Formula; Case; Method; Remark; Result
gaseous RuCl3(OH); name: trichloro(hydroxo)ruthenium; ωB97M-V without VV10//ωB97X-D3(BJ); not checked against measurements; mean static electronic polarizability ⟨α⟩ 13.4 Å^3
gas-phase reaction ZnMe(vinyl) → ZnHMe + C2H2; -; transition-state theory on ωB97M(2)//PBE0-D3(BJ); not checked against measurements; "log10 of the high-pressure-limit unimolecular rate constant k∞ in s⁻¹ at 200 °C -13.4; log10 of the high-pressure-limit unimolecular rate constant k∞ in s⁻¹ at 300 °C -8.7; log10 of the high-pressure-limit unimolecular rate constant k∞ in s⁻¹ at 400 °C -5.3"
H/Si(001)-(2×1) with one subsurface Sn atom under the active site; reaction H* + H* → H2(g) (recombinative desorption) at the two atoms of one dimer (Si-H and Si-H), 2.36 nm² slab cell; r2SCAN+rVV10; -; "R(H-H) in the transition-state geometry, new bond 0.97 Å; TS bond length of the shorter of the two Si–H bonds that are cleaved 1.68 Å; transition-state interatomic distance of the Si–H bond broken in the reaction, larger of two values 2.08 Å; lower-bound estimate of the transition structure's imaginary frequency 867 cm⁻¹"
additional Zn atom in phosphosilicate glass (PSG) containing one P atom for every eight Si atoms; charge state 0, averaged over cells; DFT-r2SCAN; the glass is a bond-switching model; "Bader charge on the zinc (Zn) atom before migration 0.94 e; M_tot at the migration IS 0 μB; NN distance of Zn (initial state, IS, of the migration path) 2.31 Å; network deformation energy of the glass in the initial configuration of the diffusion hop 4.49 eV"